Simulation summary

Q: What does r2SCAN give for Ga$_{4}$InP$_{3}$Sb$_{2}$ (R3m, #160) (on the lattice of InGa4As3Sb2)?
A: The average nearest-neighbor distance is 2.514 Å and the average of the 4 shortest interatomic distances from the P site is 2.533 Å.

Task: estimate the r2SCAN result for Zr$_{3}$O (R$\bar{3}$c, #167) (on the lattice of Zr3N).
Answer: average nearest-neighbor distance 2.279 Å and average of the 6 shortest interatomic distances from the O site 2.279 Å

Q: What does r2SCAN give for Al$_{3}$Ru$_{2}$ (I4/mmm, #139) (+1.12% shear strain between [100] and [001])?
A: The average nearest-neighbor distance is 2.533 Å, the shortest Al nearest-neighbour distance is 2.507 Å and the first-shell Al bond distance (max.) is 3.078 Å.

Task: estimate the r2SCAN result for Sr$_{2}$AsCl (R$\bar{3}$m, #166) (+3% biaxial strain in the (0001) plane, other dimensions held).
Answer: average nearest-neighbor distance 3.164 Å, shortest Sr nearest-neighbour distance 3.106 Å and first-shell Sr bond distance (max.) 3.338 Å

Q: What does r2SCAN give for α-Ta2C (P-3m1) (+1.2% shear strain between [11-20] and [1-100])?
A: The average nearest-neighbor distance is 2.182 Å, the shortest C nearest-neighbour distance is 2.182 Å and the first-shell C bond distance (max.) is 2.197 Å.

Q: What does r2SCAN give for Ni$_{2}$AgMo (Pmm2, #25) (on the lattice of MoRuNi2)?
A: The average nearest-neighbor distance is 2.538 Å and the average of the 12 shortest interatomic distances from the Ag site is 2.613 Å.

Task: estimate the HSE06 result for ZnHg$_{2}$CdS$_{4}$ (Cm, #8) (-1.5% uniaxial strain along [100], other dimensions held).
Answer: average nearest-neighbor distance 2.440 Å, shortest Cd nearest-neighbour distance 2.511 Å and first-shell Cd bond distance (max.) 2.528 Å

Task: estimate the r2SCAN result for MoZr$_{3}$ (Cmmm, #65) (on the lattice of Ta3Mo).
Answer: average nearest-neighbor distance 2.791 Å and first-shell ⟨d⟩ at the Zr site 2.983 Å